Calculated properties

Calculations on one Hf atom on free-standing monolayer 1H-MoS2 with two S vacancies, one in each face and as close as they can be with HSE06+rVV10 on r2SCAN+rVV10 geometries (remark: the same calculation in r2SCAN+rVV10 missed its lab check) yield a binding energy at the most stable site, relative to the free atom (positive = bound) of 6.78 eV, a penetration transition-state energy vs. free atom of -3.20 eV, a ΔE at the most stable site, relative to an adatom on the defect-free sheet of -4.14 eV and an energy difference between the penetration transition state and an adatom on the pristine sheet, positive if the transition state is higher of -0.57 eV. With ωB97M-V//PBE0-D3(BJ), we obtain for the gas-phase reaction MoCpEt(CO)3 → MoCpEt(CO)2 + CO (remark: this method missed its lab check) a reaction enthalpy for bond cleavage at 298 K of 87.4 kJ mol⁻¹, a G(products) − G(reactants) at 298 K and 1 bar of 42 kJ mol⁻¹, a G(products) − G(reactants) at 500 K and 1 bar of 10 kJ mol⁻¹ and a G(products) − G(reactants) at 700 K and 1 bar of -22 kJ mol⁻¹. Calculations on the reaction SiMe3(NMe2) → SiMe3* + NMe2* (SiMe3(NMe2) = (dimethylamino)trimethylsilane) on amorphous HfO2 surface with 6.7 F atoms per nm² (1.19 nm² cell, gas at 10 Pa) with transition-state theory on rev-vdW-DF2//r2SCAN+rVV10 (remark: this method missed its lab check on sticking probabilities; a lower path may exist; one patch of a glass that a learned potential made; the slab has a lower form; with estimated vibrations) yield an activation energy of the reaction from the adsorbed state, from the local Arrhenius slope at 250 °C of 1.45 eV, a log10 k_fwd (k_fwd in s⁻¹, adsorbed reactant) at 250 °C of -1.5, a log10(k_rev/s⁻¹) at 250 °C of 1.6 and a log10 of the gross forward rate per site in s⁻¹ at 250 °C, not corrected for the reverse reaction of -5.6. Calculations on Ag on Ga's site in InGaZnO4 [P2/m] (Ga and Zn ordered in rows, charge +1, spin 1/2, about Cs symmetry, nucleus: O with 1 Ag at 1.97 Å and 3 In at 2.23 to 2.37 Å, 3.09 Å from the atom with the most spin) with HSE06 yield an oxygen-17 hyperfine interaction tensor eigenvalue closest to zero of -1.94 MHz, an intermediate-magnitude principal value of the ¹⁷O hyperfine tensor of 5.76 MHz, a ¹⁷O HFC principal value Aii (greatest in magnitude) of -13.9 MHz and an A_iso^core(¹⁷O) of 0.84 MHz. Calculations on the reaction Co(tmeda)* → Co* + tmeda* on Co(0001) (tmeda: tetramethylethylenediamine) with optB88-vdW//rev-vdW-DF2 (remark: the same calculation in rev-vdW-DF2 missed its lab check) yield a forward barrier Ea,fwd, referenced to the adsorbed reactant of 1.43 eV. With r2SCAN on r2SCAN+rVV10 geometries, we obtain for Sr dopant on the Hf site at the 180° (010) domain wall in orthorhombic Pca2_1 HfO2 (with the tetragonal pattern reversed and the polar layers in register, which is locally Pbca, charge -2, defect at (0, 0, 0) of the non-polar parent's cell, one defect per 106 Å² of wall) (remark: not checked against measurements; uncorrected for its images' field, which can attract the wall) an E_bind (defect–wall, positive when attractive) of 0.110 eV and a magnitude of the defect energy difference between the two domains of 0.001 eV. Calculations on the band of the symmetric C-H stretch of CH3 bonded to Si (one mode per cell) at the reacting site after the step SiH3CH3(g) → SiH2CH3* + H* (at the two atoms of one dimer (bare Ge and bare Ge)) on otherwise H-covered Si(001)-2×1 (2.4 nm² cell) with PBEsol (remark: the product may have lower forms) yield a ν̃_harm of 2954 cm-1. With r2SCAN, we obtain for WSi2 (C11b), (305)[010] symmetric tilt grain boundary (remark: not checked against measurements) an ideal brittle fracture energy of the perfect lattice on the GB planes of 5.62 J/m2. With CCSD(T)//ωB97X-D3(BJ), we obtain for the gas-phase reaction e + SeOF2 → SeF2 + O⁺ + 2e (remark: not checked against measurements) a thermodynamic threshold (T = 0 K) of 18.04 eV. Calculations on Ga on Zn's site next to a vacancy of Zn in wurtzite ZnO [P63mc] (charge 0, spin 1/2, about C1 symmetry, nucleus: Zn with 4 O at 1.93 to 2.00 Å, 2.0 Å from the atom with the most spin) with DD-PBE0 on HSE06 geometries (remark: the isotropic part lacks core polarization) yield an a_iso(⁶⁷Zn) of -18.7 MHz and an axial hyperfine parameter b(⁶⁷Zn) (where A∥ = a + 2b) of -1.82 MHz. With transition-state theory on optB88-vdW//r2SCAN+rVV10 (no better than guessing on published processes), we obtain for the initial uptake of methoxo(methyl)bis(methylcyclopentadienyl)hafnium with no inhibitor on bare Cu(111) versus β-Si3N4(0001) with 6.0 OH and 6.0 NH per nm² (precursor at 10 Pa) (remark: r2SCAN+rVV10 missed its lab check on sticking probabilities; first steps on ideal surfaces, not a film's selectivity; the limits are for a further step that takes 1 s or no time; the slab has a lower form; this approach missed its lab check on selectivity; uptake on Cu(111) may be too high; uptake on hydroxylated Si3N4 may be too low) a lower limit of lg of the ratio of uptake rates, Cu(111) over hydroxylated Si3N4, at 150 °C of -9.1, a lower limit of lg of the ratio of uptake rates, Cu(111) over hydroxylated Si3N4, at 250 °C of -7.7, a lower limit of lg of the ratio of uptake rates, Cu(111) over hydroxylated Si3N4, at 350 °C of -6.8, an upper bound on log₁₀(r_Cu(111)/r_Si3N4) for hydroxylated Si3N4 at 150 °C of -0.9, an upper bound on log₁₀(r_Cu(111)/r_Si3N4) for hydroxylated Si3N4 at 250 °C of -1.1 and an upper bound on log₁₀(r_Cu(111)/r_Si3N4) for hydroxylated Si3N4 at 350 °C of -1.2. Calculations on an In atom (bonded to 7 O; to 6 O without the defect; 3.54 Å from the defect) at interstitial H (charge -1; as a hydroxyl; nearest metals In at 2.6 Å, In at 2.6 Å, In at 2.6 Å, In at 2.8 Å and In at 3.1 Å) in amorphous oxide of In and Ga in the atomic ratio 3:1 with r2SCAN (remark: not checked against measurements; a learned potential made the glass; it may ionize in a larger cell; metals trap two of the electrons, and in HSE06 such forms are almost never as stable as charge +1; includes a lasting rearrangement of the glass; without the cell's charged background, about 0.2 eV higher per unit of positive charge; with the core hole its sign may differ) yield an In 1s BE shift (initial state only) vs. mean In BE of the defect-free film of 0.08 eV and an initial-state indium 1s core-electron binding energy minus that of the same atom without the defect of -0.22 eV. Calculations on an As substitutional on Zr in ordered PbZr0.5Ti0.5O3 [R3m, no. 160] (with the pure elements as reservoirs) with rev-vdW-DF2 with HSE06 band edges (remark: not checked against measurements) yield a ΔHf (EF = E_VBM + Eg/2) of 7.10 eV and a defect charge state q (EF at midgap) of 1 e. Calculations on one N2 molecule in amorphous Si3N4 network (at one cell's lowest site, centred 2.63 Å from the nearest atom of the undisturbed glass, closest contact N to N 2.55 Å, at rest) with r2SCAN+rVV10 (remark: a learned potential made the glass; for the intact gas, which may also react with the glass) yield a net Bader charge on the molecule of -0.14 e, a bond length of the molecule of 1.111 Å, a max. glass-atom displacement of 0.18 Å and a distortion energy of the glass matrix of 0.17 eV. With LAK + Landauer transport, we obtain for the CsCl-type RuAl(110) / CsCl-type RhAl(110) junction (listed from the bottom up, strained by up to 0.1%, close-packed rows parallel) (remark: the same calculation in r2SCAN missed its lab check on sharp joins of pure metals; an idealized interface) a specific resistance of 2.89 fΩ m², a mean electron reflection coefficient for incidence from the bottom RuAl layer of 83.6 %, an average electron reflection probability on incidence from the upper RhAl of 44.0 % and a G/A (Landauer) of 0.2209 ×10¹⁵ S/m². With ωB97X-D3(BJ), we obtain for gaseous HfCl(NMe2)⁺ (doublet, cation of: chloro(dimethylamido)hafnium) a Hirshfeld atomic charge of Hf of 0.95 e, a Hirshfeld atomic charge of Cl of -0.07 e, a Hirshfeld partial charge of the N(CH3)2 ligand of 0.13 e, a Hirshfeld spin population on the Hf atom of 0.96, a Hirshfeld spin population on the Cl atom of 0.02 and a Hirshfeld spin density on the NMe2 ligand of 0.02. Calculations on B-steps, running along a close-packed direction with triangular microfacets, on the (111) surface of Rh [Fm-3m, no. 225] (unreconstructed, one layer high, from the vicinal (775) surface with terraces 14.6 Å wide, mean over the Rh atoms with 9 neighbours within 3.20 Å) with PBEsol yield a z − z_bulk (z along the outward normal of the vicinal surface) of -0.05 Å, an average relative bond-length change Δd/d_bulk of -0.7 % and a centroid of the occupied d-projected DOS with respect to EF of -2.59 eV. Calculations on an O atom (bonded to H and C; donating 2 H bonds to O) of intact adsorbed acetylacetone (enol) on (2×2)-O/Ru(0001) (0.25 ML, hcp hollow) (coverage 0.99 per nm²) with r2SCAN on r2SCAN+rVV10 geometries yield a Bader effective charge of oxygen in the ground state of -1.21 e, a net Bader charge of the core-ionized oxygen atom, core-hole charge included of -0.82 e and an increase in the adsorbate's Bader electron population with the core hole (an overestimate of the charge transfer) of 0.69. Calculations on Ag impurity in Ti5Si3 [P6_3/mcm, no. 193] (rich limits set by the pure elements or spontaneous vacancies, ignoring other compounds) with optB86b-vdW on r2SCAN geometries (remark: the same calculation in r2SCAN missed its lab check) yield an equilibrium activation energy Q for diffusion via Ti vacancies in the Ti-rich limit, measured from its lowest-energy site of 6.33 eV and a Q (V_Ti mechanism, equilibrium, Si-rich, from the most stable site) of 4.05 eV. With ωB97M-V//r2SCAN+rVV10, we obtain for the reaction O-H* + HfCp(NMe2)3 → O-Hf(NMe2)3* + CpH (HfCp(NMe2)3 = (cyclopentadienyl)tris(dimethylamido)hafnium) on amorphous Si2N2O slab bearing NH2 (1.7 nm⁻²), OH (3.4 nm⁻²) and NH (3.4 nm⁻²) (1.18 nm² cell) (remark: not checked against measurements; its edge-sharing tetrahedra may be unusually reactive; one patch of a glass that a learned potential made; the gaseous product is hardly bound there; the slab has a lower form) a ΔEr for forming the adsorbed products from the non-interacting reactants of -0.56 eV. With LC-ωPBE-D3(BJ)/SMD//B3LYP-D4 with no outer waters, we obtain for the binding of the C3H3N2⁻ anion to [Pd(H2O)4]²⁺ yielding [Pd(C3H4N2)(OH)(H2O)2]⁺ + H2O in water (ligand, in any protonation state: imidazole) (remark: the same calculation in ωB97M-V/SMD missed its lab check; the method's mean absolute error on like measurements is 8.8 log units) a log K for binding at 25 °C of 33.2. With r2SCAN+rVV10 with HSE06 band edges, we obtain for Sb on Ge's site in cristobalite-like GeSe2 [I-42d] (with the pure elements as reservoirs) (remark: not checked against measurements) a ΔHf (EF = E_VBM + Eg/2) of 1.20 eV and a defect charge state q (EF at midgap) of -1 e. Calculations on Mn(CO)⁺ formation from gas-phase MnI(CO) (e⁻ + MnI(CO) → Mn(CO)⁺ + I + 2e⁻) with ωB97M-V//ωB97X-D3(BJ) (remark: not checked against measurements) yield a thermodynamic threshold (T = 0 K) of 9.72 eV. Calculations on gaseous CH2I2 (name: diiodomethane) with ωB97X-D3(BJ) yield a central atom–ligand distance d(C–H) of 1.083 Å, a central atom–ligand distance d(C–I) of 2.109 Å, an angle between two C–H bonds of 111 °, an angle between the C–H and C–I bonds of 108 ° and an angle between two C–I bonds of 113 °. With rev-vdW-DF2, we obtain for an adatom of Cl on free-standing monolayer 1T-SnSe2 (remark: its spin or shape changed in this method; such values missed their lab check) a transition level (-1/+1) above Ev of 0.64 eV, a transition level (-1/+1) below Ec of 0.07 eV and a (+1/-1) charge transition level relative to the vacuum level of -5.53 eV. Calculations on the NO adsorbate layer on the Si termination of TiSi(210) (axis convention b < c < a) (0.97 nm² cell) with optB88-vdW//rev-vdW-DF2 (remark: not checked against measurements; the surface itself rearranges; at best metastable in rev-vdW-DF2; lies above a mixture of thinner and denser layers in rev-vdW-DF2) yield an average E_ads at 8.2 adsorbates/nm², negative for exothermic adsorption of -2.48 eV and an average E_ads at 10.3 adsorbates/nm², negative for exothermic adsorption of -2.22 eV. Calculations on monoclinic (P21/c) ZrO2 with In on 6.25% of the cation sites and Nb on 6.25% of the cation sites (stress-free, one quasi-random Zr28In2Nb2O64 cell) with r2SCAN (remark: not checked against measurements) yield a pseudocubic short-axis length of 5.145 Å, an intermediate pseudo-cubic cell parameter of 5.216 Å and a long-axis lattice parameter of the pseudocubic cell of 5.328 Å. With HSE06 on r2SCAN geometries, we obtain for an O atom (bonded to 4 In; to 3 In without the defect; 3.55 Å from the defect) at an O vacancy holding one H (charge +1; as H on metal; the missing O was bonded to 3 In; nearest metals In at 2.1 Å, In at 2.3 Å, In at 2.4 Å, In at 2.9 Å and Zn at 3.2 Å) in amorphous In-Ga-Zn oxide (In:Ga:Zn = 10:1:1) (remark: such values missed their lab check; a learned potential made the glass) a ¹⁷O quadrupole coupling constant (C_Q) of 3.70 MHz. Calculations on the gas-phase dissociative ionization e⁻ + InEtCl → InEt + Cl⁺ + 2 e⁻ with B2GP-PLYP-D3(BJ)//ωB97X-D3(BJ) (remark: not checked against measurements) yield a thermodynamic threshold (T = 0 K) of 15.73 eV. With ωB97M-V//ωB97X-D3(BJ), we obtain for the gas-phase dissociation TaEtCl⁻ → TaCl + C2H5⁻ (remark: not checked against measurements; a ground state's spin is unsure) an E_diss at 0 K of 4.18 eV. Calculations on an O atom (bonded to 1 In, 2 Ga and 1 Zn at 1.89 to 2.20 Å) in amorphous 1:1:2 indium-gallium-zinc oxide (defect-free, quenched sample 4) with r2SCAN (remark: such values missed their lab check; a learned potential made the glass) yield a ¹⁷O quadrupole coupling constant (C_Q) of -2.46 MHz and an asymmetry parameter η of the electric field gradient tensor of 0.78. Calculations on C_Si near the interface of SiO2 with the polar (0001) and (000-1) faces of 4H-SiC (1.4 Å into the 4H-SiC from interface 2, the C face, (000-1), of 4H-SiC against SiO2, at a site bonded to 4 C) with TASK (remark: one site in one model; a metastable level in HSE06; includes a wider rearrangement of the stack; the same calculation in HSE06 missed its lab check) yield a defect level (+2/+1) above EV of 4H-SiC of 0.85 eV.